DFT results

r²SCAN+D3(BJ) gives ordered BiPTe2I0.5Br1.5 (Cm) a mean distance from I to its 3 nearest neighbours of 3.233 Å and a mean distance from Br to its 3 nearest neighbours of 3.071 Å.
r²SCAN gives HgPb2I4 (C2/m) a mean distance from I to its 3 nearest neighbours of 3.256 Å.
r²SCAN+D3(BJ) gives ordered MgVI0.5Br3.5 (Cm) (remark: not the ground state) a mean distance from I to its 3 nearest neighbours of 2.821 Å and a mean distance from Br to its 3 nearest neighbours of 2.660 Å.
r²SCAN+D3(BJ) gives ordered Sr0.5Ca0.5I0.25Br1.75 (Cm) a mean distance from I to its 3 nearest neighbours of 3.164 Å and a mean distance from Br to its 3 nearest neighbours of 2.982 Å.
r²SCAN+D3(BJ) gives K2ThI2Br4 (C2/m) a mean distance from I to its 3 nearest neighbours of 3.358 Å and a mean distance from Br to its 3 nearest neighbours of 3.139 Å.